Simulation summary

Pa2N3F in C2/m, #12 by r2SCAN meta-GGA → average net Bader charge per Pa atom 2.70 e, average net Bader charge per N atom -1.53 e, average net Bader charge per F atom -0.80 e
Sn5In4 in C2/m, #12 by r2SCAN meta-GGA → average net Bader charge per In atom 0.13 e, average net Bader charge per Sn atom -0.10 e
TlLaIn2Cl6 in R3 by r2SCAN+rVV10 → average net Bader charge per Tl atom 0.74 e, average net Bader charge per La atom 2.10 e, average net Bader charge per In atom 0.80 e, average net Bader charge per Cl atom -0.74 e
Ni6Ca5Ge6 in Im-3m, #229 by r2SCAN meta-GGA → average net Bader charge per Ca atom 1.36 e, average net Bader charge per Ni atom -0.39 e, average net Bader charge per Ge atom -0.74 e
In3O3N in Ima2 by r2SCAN meta-GGA → average net Bader charge per In atom 1.82 e, average net Bader charge per O atom -1.31 e, average net Bader charge per N atom -1.55 e
C12H19BO4 in P-1 by r2SCAN+rVV10 → average net Bader charge per C atom 0.10 e, average net Bader charge per H atom 0.09 e, average net Bader charge per B atom 2.29 e, average net Bader charge per O atom -1.31 e
SrRhSbO6 in P312 by r2SCAN meta-GGA → average net Bader charge per Sr atom 1.72 e, average net Bader charge per Rh atom 1.84 e, average net Bader charge per Sb atom 3.01 e, average net Bader charge per O atom -1.10 e
RhTl3O3 in P2_1/m, #11 by r2SCAN+rVV10 → average net Bader charge per Tl atom 0.63 e, average net Bader charge per Rh atom 1.30 e, average net Bader charge per O atom -1.06 e
Ni2MnSnO6 in R3 by r2SCAN+U → average net Bader charge per Ni atom 1.32 e, average net Bader charge per Mn atom 2.03 e, average net Bader charge per Sn atom 2.56 e, average net Bader charge per O atom -1.21 e
CrMnRhGa in F-43m by r2SCAN meta-GGA → average net Bader charge per Cr atom 0.55 e, average net Bader charge per Mn atom 0.52 e, average net Bader charge per Rh atom -1.11 e, average net Bader charge per Ga atom 0.04 e
Zn6Cu2Rh in C2/m, #12 by r2SCAN meta-GGA → average net Bader charge per Rh atom -0.66 e, average net Bader charge per Cu atom -0.10 e, average net Bader charge per Zn atom 0.14 e
InYBa2O5 in Cmc2_1, #36 by r2SCAN meta-GGA → average net Bader charge per Ba atom 1.53 e, average net Bader charge per Y atom 2.18 e, average net Bader charge per In atom 1.81 e, average net Bader charge per O atom -1.41 e